First-principles data

With r2SCAN, we obtain for an O vacancy near the Al2O3/In-terminated InAs(001) interface (1.8 Å into the amorphous Al2O3 from interface 2, the lower cation-terminated (001) face of InAs against Al2O3, at a site bonded to 3 Al) (remark: one site in one model; shallow levels aren't counted; the defect moves or rebonds away from this site; a lower structure may be missing) a charge state stable throughout the band gap of InAs of 2 e.

With TASK, we obtain for an As vacancy near the HfO2/In-terminated InAs(001) interface (1.9 Å deep in InAs, measured from interface 1 (upper cation-terminated (001) face of InAs against HfO2), 4 In neighbours) (remark: one site in one model; shallow levels aren't counted) a charge state stable throughout the band gap of InAs of 1 e.